First-principles data

- trigonal TlMnSbI6 (P312, No. 149), neutral iodine-site vacancy, 27-atom cell: SCAN0 largest on-site spin moment 4.595 μB
- tetragonal YScZn6 (P4/mmm, No. 123): r²SCAN-L average DOS within approximately ±0.4 eV of the Fermi level 0.299 states/eV per atom
- cubic Sr3Ta4O12 (Im-3, No. 204), neutral boron at an interstitial site, 38-atom cell: DFT (LDA) average DOS within approximately ±0.4 eV of the Fermi level 0.152 states/eV per atom
- tetragonal Pd5Se8 (I-4m2, No. 119): DFT (LDA) average DOS within approximately ±0.4 eV of the Fermi level 0.481 states/eV per atom
- Sc4GaN5 (Immm), (010) surface, 8.9 Å film: MACE-MPA-0+D3(BJ) (machine-learned potential) surface energy γ 1.73 J/m^2
- monoclinic Na5PuO6 (C2/m, No. 12), neutral plutonium on the sodium site (site 2 of 3), 36-atom cell, from the pure elements: MACE-MPA-0 (machine-learned potential) E_form -4.89 eV
- tetragonal RuIn2 (P4/mmm, No. 123), silver incorporated on the indium sublattice, 1 in 16: DFT-r2SCAN unit-cell edge length a 4.552 angstrom, unit-cell edge length c 3.034 angstrom, average nearest-neighbor distance at the 10-coordinate dopant site 2.957 angstrom, change in average atomic volume -0.470 %
- RbAgGaF6 (C2), (100) surface, 11.5 Å film: DFT (LDA) (remark: doubtful: it includes the strain energy of another functional's geometry) surface energy γ 0.38 J/m^2
- tetragonal ZrTaNb2 (P4/mmm, No. 123): DFT-r2SCAN average DOS within approximately ±0.4 eV of the Fermi level 1.416 states/eV per atom
- NaBa3RuO6 (R-3c), Co substituting for Ru, 1 in 4: DFT-PBEsol (remark: not the ground state; doubtful: the moment doesn't fit the electron count, so bands are partly filled on this k-mesh) net spin magnetic moment per cell 9.952 μB, largest on-site spin moment 1.508 μB
- monoclinic Li2ZnGeS4 (Pc, No. 7), antimony incorporated on the germanium sublattice, 1 in 4: DSH computed widest band gap in the vicinity of the Fermi level 1.798 eV, computed highest occupied to lowest unoccupied eigenvalue gap 1.661 eV, net spin magnetic moment per cell 1 μB, largest on-site spin moment 0.185 μB [experimental value: undoped Li2ZnGeS4 (β, monoclinic, Pc): band gap 3.49 eV]
- orthorhombic Ti5In6 (Immm, No. 71), neutral titanium-site vacancy (site 2 of 3), 33-atom cell: r²SCAN+D3(BJ)-ATM average DOS within approximately ±0.4 eV of the Fermi level 0.739 states/eV per atom